Simulation summary

Task: estimate the HISS result for the (100) surface of Fe3Al2 (Fdd2) (4.3 Å film) (remark: doubtful: it includes the strain energy of another functional's geometry).
Answer: surface energy 1.49 J/m2

Q: What does r2SCAN meta-GGA give for In_Hf[0] in HfIn2MgO6 (R3) (supercell size: 40 atoms, reference: pure elements) (remark: doubtful)?
A: The defect formation enthalpy ΔHf is 7.87 eV.

Q: What does r2SCAN meta-GGA give for the (010) surface of MgCdZn2Se4 (Cm) (10.3 Å film)?
A: The ionization potential (IP) is 6.05 eV.

Task: estimate the MACE-MPA-0 (machine-learned potential) result for ZnNi6Hf (P-6m2).
Answer: Voigt–Reuss–Hill shear modulus 60.57 GPa, Young's modulus (Voigt–Reuss–Hill average) 162.1 GPa, C11 249.1 GPa, C12 140.4 GPa, C13 109.4 GPa and C33 288.1 GPa

Q: What does r2SCAN+rVV10 give for the (10-10) surface of AuNiBi2 (P-3m1) (3.8 Å film) (remark: doubtful)?
A: The work function Φ is 4.25 eV.

Q: What does HISS give for TaNa3S4(100) (I-42m) (12.3 Å thick film)?
A: The calculated lowest direct band-gap energy E_dir is 3.381 eV.

Q: What does MACE-MPA-0 (machine-learned potential) give for a neutral Ge-on-C antisite in Ge5Si2C (Cmm2) (32-atom cell, from the pure elements)?
A: The defect formation enthalpy ΔHf is -1.05 eV.

Q: What does HSE06 hybrid DFT give for Al2GaIn2As5(100) (C2) (4.6 Å thick film)?
A: The ionization potential (IP) is 4.97 eV.

Task: estimate the DFT (PBEsol) result for BiInAg2Sn (P3m1).
Answer: average DOS within approximately ±0.4 eV of the Fermi level 0.382 states/eV per atom

Q: What does MACE-MPA-0 (machine-learned potential) give for WYN3 (Ama2)?
A: The formation energy per atom is -1.02 eV atom⁻¹.

Task: estimate the DFT (PBEsol) result for Ni_Au in yuanjiangite (SnAu) (sublattice concentration 1/16).
Answer: substitution energy E_sub -0.01 eV

Task: estimate the HSE06 hybrid DFT result for CdBeO2(110) (I-42d) (4.9 Å thick film).
Answer: mean NN distance 1.689 Å, distance between the top and bottom atomic planes of the slab 3.729 Å and minimum interatomic distance 1.530 Å

Q: What does r2SCAN+rVV10 give for Y2OsNiSi2Ge2 (Pm)?
A: The average DOS within approximately ±0.4 eV of the Fermi level is 0.455 states/eV per atom.

Q: What does DFT-LDA give for hexagonal BiK3(0001) (P6_3/mmc) (10.9 Å thick film)?
A: The ionization potential (IP) is 1.78 eV.

Task: estimate the DSH result for Pt_Zn in B3 ZnO (sublattice concentration 1/16) (remark: doubtful: the moment doesn't fit the electron count, so bands are partly filled on this k-mesh).
Answer: calculated width of the largest electronic gap close to EF 1.970 eV, calculated energy of the lowest unoccupied state relative to the highest occupied state 0.000 eV, total magnetization of the cell 2.25 Bohr magnetons and max. atomic spin moment ms 1.401 Bohr magnetons
Measurements on undoped ZnO (zinc blende, F-43m) find a band gap of 3.27 eV.

Task: estimate the r2SCAN+rVV10 result for a two-dimensional (2D) nanosheet of VHf2S6 (R-3) (thickness of 2 layers).
Answer: calculated Eg 0.00 eV

Q: What does HSE06 hybrid DFT give for a two-dimensional (2D) nanosheet of NiS2?
A: The calculated width of the largest electronic gap close to EF is 2.497 eV and the calculated energy of the lowest unoccupied state relative to the highest occupied state is 2.497 eV.

Q: What does DFT (PBEsol) give for AgFrF5(100) (C2/m) (13.3 Å thick film)?
A: The work function Φ is 8.47 eV.

Q: What does r2SCAN meta-GGA give for a neutral Ga vacancy in Rh2AgGa2 (P4/mbm) (30-atom cell)?
A: The average DOS within approximately ±0.4 eV of the Fermi level is 0.418 states/eV per atom.

Q: What does r2SCAN meta-GGA give for BiPd4Pt4(100) (I4/mmm) (12.7 Å thick film)?
A: The average DOS within approximately ±0.2 eV of the Fermi level is 1.076 states/eV per atom.

Q: What does HSE12s give for Nb5B2As (Fmmm)?
A: The average DOS within approximately ±0.4 eV of the Fermi level is 0.223 states/eV per atom.

Task: estimate the r2SCAN meta-GGA result for TiLiTe2(10-10) (P-3m1) (10.1 Å thick film).
Answer: calculated Eg 0.00 eV

Task: estimate the optB88-vdW result for WSrO4 (Cmc2_1).
Answer: calculated lowest direct band-gap energy E_dir 2.645 eV

Task: estimate the HSE12s result for the (010) surface of InGaNAs (Cm) (9.2 Å film).
Answer: calculated lowest direct band-gap energy E_dir 0.321 eV